First-principles data

Fe₂MnNi₅ [Pmmm, #47] was studied in SevenNet-0 (machine-learned potential) (remark: without LO-TO splitting), where its top zone-centre optical mode equals 271 cm^-1.